DFT results

r²SCAN+rVV10 gives the reaction O-H* + Si2Cl6 → O-Si(SiCl3)Cl2* + HCl (first ligand exchange; SiCl3 = trichlorosilyl) on GaAs(110) with full OH coverage of the surface Ga sites and full H coverage of the surface As sites (one per site) (A = 1.35 nm² per surface cell) (remark: not checked against measurements) an adsorption energy before reaction (negative if bound) of -0.85 eV, a reaction energy from separated reactants to separated products of -0.87 eV, a ΔE_rxn from the separated reactants to the adsorbed products, prior to desorption of -1.09 eV and an energy needed to release the adsorbed product into the gas phase of 0.22 eV. DFT (r2SCAN) predicts that an added Pt atom in CoSi2 (cobalt disilicide) (Fm-3m) (kick-out configuration on an Co site) (remark: not checked against measurements; a lower pair with a displaced host atom isn't counted; probably only metastable against splitting into two defects) has an E_f − E_f,min for Pt sites, Co-rich limit bounded by zero native defect formation energy of 0.23 eV, an E_f − E_f,min for Pt sites, Si-rich limit bounded by zero native defect formation energy of 1.17 eV and a ΔEf relative to the most stable Pt site (midpoint chemical potentials) of 0.70 eV. r²SCAN molecular dynamics predicts that the recoil ejection of AlF from the surface of reconstructed amorphous Al2O3 with F (recoil: 18.28 eV to whole AlF, direction: outward normal, Al-O bonds to surface: 3, depth of group's Al below highest atom: 1.40 Å, cell: 1.11 nm², temperature: 0 K, one trajectory) (remark: a learned potential made the glass) has a maximum pull-back force F_max(AlF) of 7.04 eV/Å, an AlF displacement along the outward normal at peak force of 1.20 Å, an ejection angle from the surface normal as the AlF clears the surface of 35 degrees, a lateral KE of the ejected AlF as it comes clear of 1.18 eV, a kinetic energy of the AlF group about its centre of mass as it comes free of 0.23 eV and an E_kin of the slab at the instant the ejected AlF clears the surface of 1.94 eV. r²SCAN+rVV10 on rescaled r²SCAN geometries predicts that interstitial S (S_i) diffusion in TiSi2 (titanium disilicide) (Cmcm) (via a kick-out step in which S replaces a lattice Si atom) (remark: not checked against measurements; an unconverged hop may be higher) has a migration barrier for 3D diffusion without ZPE correction of 1.38 eV and a migration energy Em for three-dimensional diffusion including r2SCAN ZPE of 1.35 eV. DFT (r2SCAN) gives the recoil ejection of O from the surface of hydroxylated anatase TiO2(001), with 4.7 terminal OH per nm² (T = 0 K, cell area A = 1.28 nm², outward recoil ⊥ surface, O bound to 2 substrate Ti atoms, height −1.62 Å relative to the topmost atom) (remark: not checked against measurements) an E_removal (neutral O to infinite separation, unrelaxed) of 8.83 eV. PW6B95-D3(BJ)//ωB97X-D3(BJ) predicts that the gas-phase ligand exchange RuCl4 + Si2H6 → RuHCl3 + SiH3SiH2Cl (remark: not checked against measurements; a ground state's spin is unsure) has a molar reaction enthalpy ΔrH at T = 298 K of -61.9 kJ/mol. ωB97X-D3(BJ) predicts that the gas-phase oxidative addition Ir(Me-amd)(CO) + SiH2Cl2 → Ir(Me-amd)(SiH2Cl)Cl(CO) (Me-amd: N,N'-dimethylacetamidinate) has a q_Hirshfeld(Ir) in the product of 0.18 e. TASK predicts that N_O with added H near the a-HfO2/a-InGa3Zn2O8 interface (0.6 Å from interface 1 on the amorphous InGa3Zn2O8 side) (remark: one site in one model; a metastable level in HSE06; the glass itself may hold the carrier; the passivant doesn't stay bonded at the defect; includes a wider rearrangement of the stack; the same calculation in HSE06 missed its lab check) has a (+4/+3) charge transition level above the VBM of amorphous InGa3Zn2O8 of 2.25 eV, a (+3/+2) charge transition level above the VBM of amorphous InGa3Zn2O8 of 1.79 eV and a (+2/+1) charge transition level above the VBM of amorphous InGa3Zn2O8 of 1.93 eV. rev-vdW-DF2 gives OH on Se's site in free-standing monolayer WSe2 (2H) under 2% biaxial compression (remark: not checked against measurements) a formation energy when neutral (from O2 gas, H2 gas and solid Se) of -0.68 eV. DD-PBE0 on HSE06 geometries gives Re on Sn's site in rutile SnO2 (P42/mnm) (charge +2, spin 1/2, about D2h symmetry, nucleus: O with 1 Re at 1.90 Å and 2 Sn at 2.21 Å, 1.9 Å from the atom with the most spin, mean of 2 alike) a ¹⁷O hyperfine coupling (Axx + Ayy + Azz)/3 of 1.72 MHz, an axial component of the ¹⁷O hyperfine tensor, (A∥ − A_iso)/2 of 1.99 MHz, a ¹⁷O quadrupolar coupling constant CQ of 3.00 MHz and an integrated spin magnetization in the atom's Voronoi volume of -0.013 electrons. r²SCAN+rVV10//rev-vdW-DF2 predicts that PtF4 adsorbed on Pt(111) (remark: the same calculation in rev-vdW-DF2 missed its lab check on binding energies) has a ΔG_ads (harmonic approximation, 200 °C, 10 Pa) of -2.06 eV, a ΔG_ads (harmonic approximation, 300 °C, 10 Pa) of -1.80 eV and a ΔG_ads (harmonic approximation, 400 °C, 10 Pa) of -1.54 eV. r²SCAN+rVV10 gives rock salt AlN with Li on 8.33% of the cation sites and P on 8.33% of the cation sites (stress-free, one quasi-random Al40Li4P4N48 cell) an effective coordination number of N of 5.7 and an average bond length of N of 1.994 Å. r²SCAN ΔSCF gives an O atom (of a hydroxyl; neighbours Ga at 1.93 Å (which has 4 O), In at 2.15 Å (5 O), In at 2.52 Å (6 O); H at 0.996 Å; 1.0 Å from the defect) at an O vacancy holding two H (charge +2; as one H on metal and a hydroxyl; the missing O was bonded to 3 In and 1 Ga; nearest metals In at 2.1 Å, In at 2.2 Å, Ga at 2.4 Å, In at 2.4 Å and Ga at 3.7 Å) in amorphous oxide with a metal composition of In:Ga:Zn = 3:2:1 (remark: a learned potential made the glass; without the cell's charged background, about 0.2 eV higher per unit of positive charge) a core-electron binding energy shift ΔCEBE of O 1s from the O mean in the defect-free film of 1.50 eV. DFT (PBEsol) gives P diffusion along the Σ3 (112)[1-10] symmetric tilt grain boundary in fcc Rh (remark: the same calculation in r2SCAN missed its lab check) a segregation energy referenced to the solute's lowest-energy site in bulk Rh (negative values favor segregation) of -1.27 eV. ωB97M-V//r²SCAN+rVV10 gives the etch step CF4(g) → CF3 (on 1 O and 1 Sr) + F (on 4 Sr and 1 Ti), with the surface's Ti-O, Sr-O and Sr-O parted (CF4 breaking its C-F bond) on clean SrO-terminated (001) surface of tetragonal SrTiO3 (surface area of 1.21 nm² per cell) (remark: not checked against measurements) a reaction barrier with respect to the adsorbed reactant of 1.70 eV, a TS energy relative to separated reactants of 1.42 eV, a reverse reaction barrier of 4.77 eV and a highest overall barrier between any state and a later state on the energy profile of 1.70 eV. r²SCAN ΔSCF on r²SCAN+rVV10 geometries predicts that a Cl atom (bonded to 3 W of the surface) of reacted SiCl2 (split into ClSi (on W) and Cl (on W)) on bare W(110) slab (surface coverage 0.88 nm⁻²) (remark: its lab check passed, but had no case like this; other products may be lower) has a BE(Cl 2p3/2) relative to the Fermi edge with single-line experimental calibration of 199.57 eV.